First-principles data

With B2GP-PLYP-D3(BJ)//ωB97X-D3(BJ), we obtain for the gas-phase dissociation Ru(Me-amd)2(CO)2 → Ru(Me-amd)2(CO) + CO (Me-amd: N,N'-dimethylacetamidinato) (remark: not checked against measurements) a 0 K bond dissociation energy of 1.95 eV. Calculations on the reaction Al(N(CH3)3)* → Al* + N(CH3)3* on Al-terminated θ-CuAl2(001) with harmonic transition-state theory on optB88-vdW//rev-vdW-DF2 (remark: the same calculation in rev-vdW-DF2 missed its lab check on barriers) yield a log10 kf(200 °C) in s⁻¹ of 9.4, a log10 kf(300 °C) in s⁻¹ of 10.1, a log10 kf(400 °C) in s⁻¹ of 10.5 and a log10 kb (s⁻¹ per site, unit coverages) at 300 °C of 8.8. Calculations on the V_Ti–F complex in Ti2N (dititanium nitride) (P4_2/mnm, No. 136) (relative to the vacancy-free host, F adjacent to 5 Ti and 2 N, HF as F source and H2 as by-product, pure Ti as reservoir for the removed Ti) with RPBE on rescaled r2SCAN geometries (remark: not checked against measurements) yield an energy of solution ΔE_sol (ZPE not included) of 2.76 eV and an energy of dissolution (r2SCAN ZPVE included) of 2.71 eV. With transition-state theory on r2SCAN+rVV10, we obtain for the reaction Mo(CO)6 → Mo(CO)5* + CO at a full inhibitor layer of butanoic acid (bound by nPrCOOH + OH* → C4H7O2* + H2O; 3.4 per nm²), less one molecule per cell, on amorphous SiO2 surface with an OH density of 4.1 nm⁻² (1.45 nm² periodic slab, gas held at 10 Pa) (remark: not checked against measurements; one patch of a glass that a learned potential made; the slab has a lower form; with estimated vibrations) a lg(A/s⁻¹) for the forward reaction of the adsorbed reactant, T = 250 °C of 12.2 and a lg(k/s⁻¹) for the reaction starting from the adsorbed state, 250 °C of -0.2. With ωB97M-V with measured sublimation enthalpies and rev-vdW-DF2's formation energy of the solid, we obtain for the reaction Ta(N(CH3)2)5(g) + 2 SiH3N(CH3)2(g) → TaSi2(s) + 2 CH3NCH2(g) + 5 HCN(g) + 13/2 H2(g) + 5 CH4(g) (remark: this method missed its lab check) a ΔrH(298 K) of 6.45 eV. Calculations on interstitial W in wurtzite GaN (P63mc) (net spin 0 μB at charge +4 and 1 μB at charge +3, in a metastable form at charge +4) with HISS + one-dimensional multiphonon theory with HSE06 coupling (remark: the repulsion is overstated; depends on where the coupling is taken; such values missed their lab check badly, and real capture can be far faster) yield a hole trapping cross-section at room temperature, direct multiphonon mechanism, trap charge +3 before capture of 1.5e-22 cm². Calculations on gaseous AlCl2(SMe) (name: dichloro(methanethiolato)aluminium) with ωB97M-V//ωB97X-D3(BJ) yield an energy of the relaxed cation relative to the cation at the neutral geometry of -0.40 eV. Calculations on interstitial H next to interstitial O in diamond cubic Si (Fd-3m) (charge 0, spin 1/2, about Cs symmetry, nucleus: Si with 1 H at 1.56 Å, 1 O at 1.62 Å and 2 Si at 2.30 Å, 3.02 Å from the atom with the most spin) with r2SCAN on HSE06 geometries (remark: this charge is never the stable one; probably depends on the cell's size; the isotropic part lacks core polarization) yield a Si-29 contact hyperfine constant of -94.3 MHz and a silicon-29 dipolar hyperfine coupling constant (A∥ − A_iso)/2 of -12.2 MHz. With LAK on r2SCAN geometries, we obtain for Sn-doped Si3Ge (P-4m2, 2.08% of Si sites substituted, 7.5×10²⁰ cm⁻³) (ordered alloy, periodic array of neutral dopants, site beside 2 Si and 2 Ge, at the undoped r2SCAN lattice, site symmetry mm2, no spin-orbit coupling) (remark: the same calculation in HSE06 missed its lab check; another form is close in energy, and other methods may prefer it) a calculated energy gap change due to doping, between the band edges of host character of -0.033 eV. Calculations on a free-standing (111) slab of monoclinic (P21/c) ZrO2 with 6 cation layers (bare surfaces) with r2SCAN+rVV10 (remark: not checked against measurements; the k-mesh can miss a band edge) yield an average bulk-based EA of the two surfaces of 3.08 eV. With HSE06 ΔSCF on r2SCAN geometries, we obtain for an In atom (neighbours O at 2.03, 2.08, 2.13 and 2.14 Å; nearest metal Zn at 2.94 Å; 2.15 Å from the defect) at an O vacancy (charge +2; the missing O was bonded to 4 In; nearest metals In at 2.1 Å, In at 2.2 Å, In at 2.4 Å, In at 2.8 Å and Zn at 3.0 Å) in amorphous In-Zn mixed oxide with a molar In-to-Zn ratio of 1:2 (remark: not checked against measurements; a learned potential made the glass; includes a lasting rearrangement of the glass; without the cell's charged background, about 0.2 eV higher per unit of positive charge) an In 3d core-level shift (CLS) from the mean In binding energy in the pristine film of 0.60 eV. Calculations on the oxidative addition RhCl(PF3)(g) + N2H4(g) → Rh(NH2)2Cl(PF3)(g) with ωB97M-V//ωB97X-D3(BJ) (remark: this method missed its lab check on transition metals' reaction enthalpies; the path may end in a higher isomer of the product) yield a ΔrH(298 K) of -162.2 kJ/mol, a ΔG_rxn (100 °C, 1 bar) of -92.9 kJ/mol, a ΔG_rxn (200 °C, 1 bar) of -74.5 kJ/mol, a ΔG_rxn (300 °C, 1 bar) of -56.5 kJ/mol and a ΔG_rxn (400 °C, 1 bar) of -38.8 kJ/mol.